According to MACE-MPA-0 (machine-learned potential), PdIn (Pm-3m) has an average volume per atom of 18 Å³/atom.
At the GGA-PBE level, TiNbAl2 (P4/mmm) shows a N(E) within ~0.2 eV of EF of 0.675 states/eV per atom, a Drude ħω_p (rms average over x, y and z) of 4.926 eV, an unscreened plasma energy in the basal plane of 4.867 eV, an intraband plasma frequency ωp (E ∥ c) of 5.042 eV, an orientationally averaged ρλ figure of merit of 10.56 10⁻¹⁶ Ω m² and an in-plane ρλ product of 10.23 10⁻¹⁶ Ω m².
At the r2SCAN meta-GGA level, Sr5Co2V3O14 (P-3m1) shows a total magnetic moment per atom of 0.2 Bohr magnetons per atom.
At the GFN1-xTB (tight binding) level, monoclinic ordered Ge0.125Si0.875 (Pm, no. 6) (-1.2% uniaxial strain parallel to [001]) shows a strain energy of 1.256 meV atom⁻¹ and a uniaxial normal stress (compression negative) of -1.495 GPa.